Calculated properties

A substitutional P impurity at the Si site next to O in an interstitial position in β-silicon nitride (space group P63/m) (net spin 1 μB at charge 0 and 0 μB at charge -1) was studied in hybrid DFT (HSE06) (remark: it has rearranged away from the named sites; such values missed their lab check), where its Franck–Condon relaxation energy in charge state 0 after a vertical transition from charge state -1 equals 0.88 eV, its Huang-Rhys parameter for charge state 0, from the relaxed geometry of charge state -1 equals 12, its effective mode energy in charge state 0, one-dimensional 0/-1 configuration coordinate equals 66 meV, its Franck–Condon relaxation energy in charge state -1 after a vertical transition from charge state 0 equals 0.95 eV, its Huang-Rhys parameter for charge state -1, from the relaxed geometry of charge state 0 equals 12 and its effective mode energy in charge state -1, one-dimensional 0/-1 configuration coordinate equals 74 meV.
A Si-site vacancy next to H in an interstitial position in zinc blende SiGe (an ordered alloy, net spin 1 μB at charge 0 and 2 μB at charge -1) was studied in hybrid DFT (HSE06) (remark: the spin is unsure; such values missed their lab check), where its Franck–Condon relaxation energy in charge state 0 after a vertical transition from charge state -1 equals 0.14 eV, its Huang-Rhys parameter for charge state 0, from the relaxed geometry of charge state -1 equals 15, its effective mode energy in charge state 0, one-dimensional 0/-1 configuration coordinate equals 10 meV, its Franck–Condon relaxation energy in charge state -1 after a vertical transition from charge state 0 equals 0.16 eV, its Huang-Rhys parameter for charge state -1, from the relaxed geometry of charge state 0 equals 16 and its effective mode energy in charge state -1, one-dimensional 0/-1 configuration coordinate equals 10 meV.
A substitutional Ag impurity at the Ge site in rutile germania (net spin 1 μB at charge 0 and 2 μB at charge -1) was studied in DFT (r2SCAN) (remark: such values missed their lab check), where its Franck–Condon relaxation energy in charge state 0 after a vertical transition from charge state -1 equals 0.74 eV, its Huang-Rhys parameter for charge state 0, from the relaxed geometry of charge state -1 equals 10, its effective mode energy in charge state 0, one-dimensional 0/-1 configuration coordinate equals 60 meV, its Franck–Condon relaxation energy in charge state -1 after a vertical transition from charge state 0 equals 0.84 eV, its Huang-Rhys parameter for charge state -1, from the relaxed geometry of charge state 0 equals 12 and its effective mode energy in charge state -1, one-dimensional 0/-1 configuration coordinate equals 63 meV.
Within hybrid DFT (HSE06), a substitutional B impurity at the C site next to a Si-site vacancy in 4H-silicon carbide (on the hexagonal site of Si and the quasi-cubic site of C, net spin 1 μB at charge 0 and 2 μB at charge -1, in a metastable form at charge 0) (remark: the same atoms are lower as another defect; may be a broken-symmetry spin state; such values missed their lab check) is found to have a Franck–Condon relaxation energy in charge state 0 after a vertical transition from charge state -1 of 0.26 eV, a Huang-Rhys parameter for charge state 0, from the relaxed geometry of charge state -1 of 4.8, an effective mode energy in charge state 0, one-dimensional 0/-1 configuration coordinate of 44 meV, a Franck–Condon relaxation energy in charge state -1 after a vertical transition from charge state 0 of 0.27 eV, a Huang-Rhys parameter for charge state -1, from the relaxed geometry of charge state 0 of 5.0 and an effective mode energy in charge state -1, one-dimensional 0/-1 configuration coordinate of 43 meV.
A substitutional Rh impurity at the In site in bixbyite indium(III) oxide (on the In site with 6 O neighbours at a mean 2.18 Å, net spin 2 μB at charge +2 and 1 μB at charge +1) was studied in DFT (r2SCAN) (remark: such values missed their lab check), where its Franck–Condon relaxation energy in charge state +2 after a vertical transition from charge state +1 equals 0.46 eV, its Huang-Rhys parameter for charge state +2, from the relaxed geometry of charge state +1 equals 10, its effective mode energy in charge state +2, one-dimensional +2/+1 configuration coordinate equals 35 meV, its Franck–Condon relaxation energy in charge state +1 after a vertical transition from charge state +2 equals 0.57 eV, its Huang-Rhys parameter for charge state +1, from the relaxed geometry of charge state +2 equals 12 and its effective mode energy in charge state +1, one-dimensional +2/+1 configuration coordinate equals 38 meV.
Within DD-r2SCAN, As on the Ga site next to H in an interstitial position in gallium(III) arsenide (net spin 0 μB at charge +1 and 1 μB at charge 0, in a metastable form at charge +1) (remark: one charge is never the lowest (negative U); such values missed their lab check) is found to have a Franck–Condon relaxation energy in charge state +1 after a vertical transition from charge state 0 of 0.12 eV, a Huang-Rhys parameter for charge state +1, from the relaxed geometry of charge state 0 of 5.6, an effective mode energy in charge state +1, one-dimensional +1/0 configuration coordinate of 20 meV, a Franck–Condon relaxation energy in charge state 0 after a vertical transition from charge state +1 of 0.13 eV, a Huang-Rhys parameter for charge state 0, from the relaxed geometry of charge state +1 of 5.9 and an effective mode energy in charge state 0, one-dimensional +1/0 configuration coordinate of 20 meV.
A substitutional Sb impurity at the Hf site in HZO (space group Pc) (net spin 1 μB at charge -4 and 0 μB at charge -5) was studied in DFT (r2SCAN) (remark: one charge is never the lowest (negative U); the same atoms are lower as another defect; an unsure charge correction; such values missed their lab check), where its Franck–Condon relaxation energy in charge state -4 after a vertical transition from charge state -5 equals 1.19 eV, its Huang-Rhys parameter for charge state -4, from the relaxed geometry of charge state -5 equals 47, its effective mode energy in charge state -4, one-dimensional -4/-5 configuration coordinate equals 21 meV, its Franck–Condon relaxation energy in charge state -5 after a vertical transition from charge state -4 equals 0.96 eV, its Huang-Rhys parameter for charge state -5, from the relaxed geometry of charge state -4 equals 34 and its effective mode energy in charge state -5, one-dimensional -4/-5 configuration coordinate equals 22 meV.
A substitutional F impurity at the N site next to a substitutional S impurity at the N site in gallium(III) nitride (net spin 0 μB at charge +3 and 1 μB at charge +2, in a metastable form at charge +3) was studied in DD-r2SCAN (remark: one charge is never the lowest (negative U); the pair isn't bound at some charges; such values missed their lab check), where its Franck–Condon relaxation energy in charge state +3 after a vertical transition from charge state +2 equals 1.53 eV.
A substitutional N impurity at the O site next to an O-site vacancy in monoclinic hafnia (space group P21/c) (on the O site with 3 Hf neighbours at a mean 2.08 Å and the O site with 3 Hf neighbours at a mean 2.08 Å, net spin 1 μB at charge +2 and 0 μB at charge +1, in a metastable form at charge +1) was studied in hybrid DFT (HSE06) (remark: one charge is never the lowest (negative U); such values missed their lab check), where its Franck–Condon relaxation energy in charge state +2 after a vertical transition from charge state +1 equals 1.18 eV, its Huang-Rhys parameter for charge state +2, from the relaxed geometry of charge state +1 equals 36, its effective mode energy in charge state +2, one-dimensional +2/+1 configuration coordinate equals 28 meV, its Franck–Condon relaxation energy in charge state +1 after a vertical transition from charge state +2 equals 1.21 eV, its Huang-Rhys parameter for charge state +1, from the relaxed geometry of charge state +2 equals 34 and its effective mode energy in charge state +1, one-dimensional +2/+1 configuration coordinate equals 30 meV.
Al on N's site in wurtzite AlN (space group P63mc) (net spin 2 μB at charge +2 and 3 μB at charge +1) was studied in HISS (remark: such values missed their lab check), where its Franck–Condon relaxation energy in charge state +2 after a vertical transition from charge state +1 equals 1.16 eV, its Huang-Rhys parameter for charge state +2, from the relaxed geometry of charge state +1 equals 30, its effective mode energy in charge state +2, one-dimensional +2/+1 configuration coordinate equals 34 meV, its Franck–Condon relaxation energy in charge state +1 after a vertical transition from charge state +2 equals 1.53 eV, its Huang-Rhys parameter for charge state +1, from the relaxed geometry of charge state +2 equals 44 and its effective mode energy in charge state +1, one-dimensional +2/+1 configuration coordinate equals 31 meV.
Within HISS, interstitial N in monoclinic ZrO2 (space group P21/c) (net spin 0 μB at charge -1 and 1 μB at charge -2) (remark: a lower electronic state was found; one charge is never the lowest (negative U); from an extrapolated curve; such values missed their lab check) is found to have a Franck–Condon relaxation energy in charge state -2 after a vertical transition from charge state -1 of 3.56 eV.
Within DD-r2SCAN, Si on Ge's site next to a vacancy of Ge in diamond-cubic Ge (space group Fd-3m) (net spin 1 μB at charge -1 and 2 μB at charge -2) (remark: the spin is unsure; the pair isn't bound at some charges; such values missed their lab check) is found to have a Franck–Condon relaxation energy in charge state -1 after a vertical transition from charge state -2 of 0.02 eV, a Huang-Rhys parameter for charge state -1, from the relaxed geometry of charge state -2 of 3.2, an effective mode energy in charge state -1, one-dimensional -1/-2 configuration coordinate of 8 meV, a Franck–Condon relaxation energy in charge state -2 after a vertical transition from charge state -1 of 0.04 eV, a Huang-Rhys parameter for charge state -2, from the relaxed geometry of charge state -1 of 4.7 and an effective mode energy in charge state -2, one-dimensional -1/-2 configuration coordinate of 9 meV.
Within hybrid DFT (HSE06), a substitutional Cd impurity at the Ge site in orthorhombic germanium monoselenide (remark: a charge may not be stable; unreliable, as a larger cell changes the relaxation energy greatly) is found to have a d_FC (hole capture, initial charge state -1) of 0.25 eV and an avg. phonon energy (h⁺ capture at q = -1) of 18 meV.
Within hybrid DFT (HSE06), a substitutional Sn impurity at the La site in A-lanthana (net spin 1 μB at charge -2 and 0 μB at charge -3) (remark: one charge is never the lowest (negative U); the same atoms are lower as another defect; such values missed their lab check) is found to have a Franck–Condon relaxation energy in charge state -2 after a vertical transition from charge state -3 of 0.92 eV, a Huang-Rhys parameter for charge state -2, from the relaxed geometry of charge state -3 of 41, an effective mode energy in charge state -2, one-dimensional -2/-3 configuration coordinate of 17 meV, a Franck–Condon relaxation energy in charge state -3 after a vertical transition from charge state -2 of 0.99 eV, a Huang-Rhys parameter for charge state -3, from the relaxed geometry of charge state -2 of 40 and an effective mode energy in charge state -3, one-dimensional -2/-3 configuration coordinate of 19 meV.
F on O's site next to a vacancy of O in alpha-quartz SiO2 (space group P3221) (net spin 0 μB at charge +3 and 1 μB at charge +2, in a metastable form at charge +3) was studied in HISS (remark: one charge is never the lowest (negative U); the pair isn't bound at some charges; an unsure charge correction; such values missed their lab check), where its Franck–Condon relaxation energy in charge state +3 after a vertical transition from charge state +2 equals 2.60 eV and its Franck–Condon relaxation energy in charge state +2 after a vertical transition from charge state +3 equals 3.47 eV.
A substitutional N impurity at the O site next to a Ga-site vacancy in β-gallium(III) oxide (on the Ga site with 4 O neighbours at a mean 1.84 Å and the O site with 3 Ga neighbours at a mean 1.87 Å, net spin 1 μB at charge +1 and 2 μB at charge 0, in a metastable form at charge +1) was studied in HISS (remark: it has rearranged away from the named sites; the same atoms are lower as another defect; one charge is never the lowest (negative U); such values missed their lab check), where its Franck–Condon relaxation energy in charge state +1 after a vertical transition from charge state 0 equals 2.58 eV.
Within HISS, a substitutional Zn impurity next to C in an interstitial position in silicon (net spin 1 μB at charge -1 and 0 μB at charge -2, in a metastable form at charge -1) (remark: the same atoms are lower as another defect; such values missed their lab check) is found to have a Franck–Condon relaxation energy in charge state -1 after a vertical transition from charge state -2 of 0.13 eV, a Huang-Rhys parameter for charge state -1, from the relaxed geometry of charge state -2 of 3.8, an effective mode energy in charge state -1, one-dimensional -1/-2 configuration coordinate of 33 meV, a Franck–Condon relaxation energy in charge state -2 after a vertical transition from charge state -1 of 0.13 eV, a Huang-Rhys parameter for charge state -2, from the relaxed geometry of charge state -1 of 3.7 and an effective mode energy in charge state -2, one-dimensional -1/-2 configuration coordinate of 34 meV.
Ga on the Zn site next to an In-site vacancy in IGZO (space group P2/m) (with its cations ordered, on the In site with 6 O neighbours at a mean 2.19 Å, net spin 2 μB at charge +2 and 1 μB at charge +1) was studied in DD-r2SCAN (remark: the same atoms are lower as another defect; such values missed their lab check), where its Franck–Condon relaxation energy in charge state +2 after a vertical transition from charge state +1 equals 1.16 eV, its Huang-Rhys parameter for charge state +2, from the relaxed geometry of charge state +1 equals 36, its effective mode energy in charge state +2, one-dimensional +2/+1 configuration coordinate equals 28 meV, its Franck–Condon relaxation energy in charge state +1 after a vertical transition from charge state +2 equals 1.28 eV, its Huang-Rhys parameter for charge state +1, from the relaxed geometry of charge state +2 equals 35 and its effective mode energy in charge state +1, one-dimensional +2/+1 configuration coordinate equals 33 meV.
A substitutional Ag impurity at the Ga site in CuAu-I ordered InGaAs2 (net spin 0 μB at charge 0 and 1 μB at charge -1) was studied in DD-r2SCAN (remark: the spin is unsure; such values missed their lab check), where its Franck–Condon relaxation energy in charge state 0 after a vertical transition from charge state -1 equals 0.04 eV, its Huang-Rhys parameter for charge state 0, from the relaxed geometry of charge state -1 equals 2.8, its effective mode energy in charge state 0, one-dimensional 0/-1 configuration coordinate equals 11 meV, its Franck–Condon relaxation energy in charge state -1 after a vertical transition from charge state 0 equals 0.05 eV, its Huang-Rhys parameter for charge state -1, from the relaxed geometry of charge state 0 equals 3.0 and its effective mode energy in charge state -1, one-dimensional 0/-1 configuration coordinate equals 12 meV.
Within DFT (r2SCAN), a substitutional Si impurity at the Y site in bixbyite yttria (on the Y site with 6 O neighbours at a mean 2.28 Å, net spin 0 μB at charge +1 and 1 μB at charge 0) (remark: one charge is never the lowest (negative U); from an extrapolated curve; such values missed their lab check) is found to have a Franck–Condon relaxation energy in charge state 0 after a vertical transition from charge state +1 of 0.88 eV and a Huang-Rhys parameter for charge state 0, from the relaxed geometry of charge state +1 of 23.
Within hybrid DFT (HSE06), a substitutional Tc impurity at the Ti site in rutile (titania) (net spin 3 μB at charge 0 and 2 μB at charge -1) (remark: depends on the cell's size; from an extrapolated curve; such values missed their lab check) is found to have a Franck–Condon relaxation energy in charge state -1 after a vertical transition from charge state 0 of 0.82 eV and a Huang-Rhys parameter for charge state -1, from the relaxed geometry of charge state 0 of 20.
A vacancy of W in 2H-WS2 (space group P63/mmc) (net spin 2 μB at charge -2 and 1 μB at charge -3) was studied in DD-r2SCAN (remark: the spin is unsure; an unsure charge correction; such values missed their lab check), where its Franck–Condon relaxation energy in charge state -2 after a vertical transition from charge state -3 equals 0.07 eV, its Huang-Rhys parameter for charge state -2, from the relaxed geometry of charge state -3 equals 4.0, its effective mode energy in charge state -2, one-dimensional -2/-3 configuration coordinate equals 17 meV, its Franck–Condon relaxation energy in charge state -3 after a vertical transition from charge state -2 equals 0.06 eV, its Huang-Rhys parameter for charge state -3, from the relaxed geometry of charge state -2 equals 3.4 and its effective mode energy in charge state -3, one-dimensional -2/-3 configuration coordinate equals 17 meV.
A substitutional C impurity at the O site next to an O-site vacancy in α-aluminum oxide (space group R-3c) (net spin 1 μB at charge -1 and 0 μB at charge -2, in a metastable form at charge -1) was studied in hybrid DFT (HSE06) (remark: such values missed their lab check), where its Franck–Condon relaxation energy in charge state -1 after a vertical transition from charge state -2 equals 1.30 eV, its Huang-Rhys parameter for charge state -1, from the relaxed geometry of charge state -2 equals 21, its effective mode energy in charge state -1, one-dimensional -1/-2 configuration coordinate equals 54 meV, its Franck–Condon relaxation energy in charge state -2 after a vertical transition from charge state -1 equals 1.39 eV, its Huang-Rhys parameter for charge state -2, from the relaxed geometry of charge state -1 equals 21 and its effective mode energy in charge state -2, one-dimensional -1/-2 configuration coordinate equals 58 meV.
A substitutional Os impurity at the Ga site in gallium(III) phosphide (net spin 0 μB at charge +1 and 1 μB at charge 0) was studied in hybrid DFT (HSE06) (remark: such values missed their lab check), where its Franck–Condon relaxation energy in charge state +1 after a vertical transition from charge state 0 equals 0.20 eV, its Huang-Rhys parameter for charge state +1, from the relaxed geometry of charge state 0 equals 10, its effective mode energy in charge state +1, one-dimensional +1/0 configuration coordinate equals 17 meV, its Franck–Condon relaxation energy in charge state 0 after a vertical transition from charge state +1 equals 0.20 eV, its Huang-Rhys parameter for charge state 0, from the relaxed geometry of charge state +1 equals 10 and its effective mode energy in charge state 0, one-dimensional +1/0 configuration coordinate equals 18 meV.
A substitutional Zn impurity in cubic diamond (carbon) (net spin 1 μB at charge -1 and 0 μB at charge -2) was studied in HISS (remark: such values missed their lab check), where its Franck–Condon relaxation energy in charge state -1 after a vertical transition from charge state -2 equals 0.17 eV, its Huang-Rhys parameter for charge state -1, from the relaxed geometry of charge state -2 equals 2.7, its effective mode energy in charge state -1, one-dimensional -1/-2 configuration coordinate equals 63 meV, its Franck–Condon relaxation energy in charge state -2 after a vertical transition from charge state -1 equals 0.18 eV, its Huang-Rhys parameter for charge state -2, from the relaxed geometry of charge state -1 equals 2.7 and its effective mode energy in charge state -2, one-dimensional -1/-2 configuration coordinate equals 67 meV.
Within HISS, a vacancy of Sr in tetragonal SrTiO3 (space group I4/mcm) (net spin 1 μB at charge -1 and 0 μB at charge -2) (remark: one charge is never the lowest (negative U); depends on the cell's size; may include a distortion of the host itself; from an extrapolated curve; such values missed their lab check) is found to have a Franck–Condon relaxation energy in charge state -1 after a vertical transition from charge state -2 of 1.46 eV and a Huang-Rhys parameter for charge state -1, from the relaxed geometry of charge state -2 of 45.
Within hybrid DFT (HSE06), an As-site vacancy in aluminum arsenide (net spin 0 μB at charge +1 and 1 μB at charge 0) (remark: one charge is never the lowest (negative U); such values missed their lab check) is found to have a Franck–Condon relaxation energy in charge state +1 after a vertical transition from charge state 0 of 0.60 eV, a Huang-Rhys parameter for charge state +1, from the relaxed geometry of charge state 0 of 41, an effective mode energy in charge state +1, one-dimensional +1/0 configuration coordinate of 14 meV, a Franck–Condon relaxation energy in charge state 0 after a vertical transition from charge state +1 of 0.50 eV, a Huang-Rhys parameter for charge state 0, from the relaxed geometry of charge state +1 of 34 and an effective mode energy in charge state 0, one-dimensional +1/0 configuration coordinate of 14 meV.
A substitutional As impurity at the Zn site in zinc(II) oxide (net spin 0 μB at charge +3 and 1 μB at charge +2) was studied in DD-r2SCAN (remark: one charge is never the lowest (negative U); such values missed their lab check), where its Franck–Condon relaxation energy in charge state +3 after a vertical transition from charge state +2 equals 1.79 eV, its Huang-Rhys parameter for charge state +3, from the relaxed geometry of charge state +2 equals 37, its effective mode energy in charge state +3, one-dimensional +3/+2 configuration coordinate equals 47 meV, its effective mode energy in charge state +2, one-dimensional +3/+2 configuration coordinate equals 34 meV and its emission FWHM at 0 K for hole capture in charge state +2 equals 0.67 eV.